Computed values

Task: estimate the vdW-DF-C09 result for SrY2H8 (P4/mmm, tetragonal) (remark: without LO-TO splitting).
Answer: highest phonon wavenumber at q = 0 (without LO–TO splitting) 1330 cm-1

Task: estimate the PET-OMat-S (machine-learned potential) result for Co2In3 (P-3m1, trigonal).
Answer: Hill shear modulus 46.98 GPa, polycrystalline Young's modulus (Hill) 121.3 GPa, elastic modulus C11 153.0 GPa, elastic modulus C12 74.51 GPa, elastic modulus C13 55.68 GPa and elastic modulus C33 194.3 GPa

Task: estimate the DFT (PBEsol) result for Au3InSbBi (P21/m).
Answer: formation energy per atom -0.07 eV/atom

Q: What does r2SCAN meta-GGA give for LaAs (Pm-3m)?
A: The calculated VBM–CBM gap is 0.00 eV.

Task: estimate the OFR2 result for Sc5Ag4Sn (P4/mmm, tetragonal) (keeping the Sc5Ag4Al lattice).
Answer: calculated VBM–CBM gap 0.00 eV

Task: estimate the MACE-MPA-0 (machine-learned potential) result for ScPdLiAl (F-43m) (on the lattice of ScNiLiAl).
Answer: Hill shear modulus 55.60 GPa, polycrystalline Young's modulus (Hill) 145.2 GPa, elastic modulus C11 168.3 GPa, elastic modulus C12 102.6 GPa, elastic modulus C44 79.06 GPa and Poisson's ratio (Voigt–Reuss–Hill average) 0.306

Task: estimate the DFT (PBEsol) result for Sc4In3Te (Cmmm, orthorhombic).
Answer: DOS within ~0.2 eV of EF 0.707 states/eV per atom

Task: estimate the PET-OMat-S (machine-learned potential) result for PbSnMgTe3 (Imm2, orthorhombic) (remark: without LO-TO splitting).
Answer: highest phonon wavenumber at q = 0 (without LO–TO splitting) 177 cm-1

Q: What does rev-vdW-DF2 give for MgZr4N5 (Immm, orthorhombic)?
A: The DOS within ~0.2 eV of EF is 0.239 states/eV per atom.

Task: estimate the PET-OMat-S (machine-learned potential) result for Cd2InVAs4 (I-4, tetragonal).
Answer: softest optical mode frequency at q = 0 (negative if unstable) 38.53 cm-1

Q: What does DFT-LDA give for fluorite-type FeSi2?
A: The formation energy per atom is -0.42 eV/atom.
In experiments on FeSi2 (Cmce), the formation enthalpy is -18.6 kcal/mol (298 K).

Q: What does r2SCAN meta-GGA give for CoCrF6 (R-3, rhombohedral)?
A: The lattice parameter a is 4.897 Å, the length of lattice vector c is 13.25 Å, the ρ is 4.073 g/cc and the nearest-neighbor distance averaged over all atoms is 1.885 Å.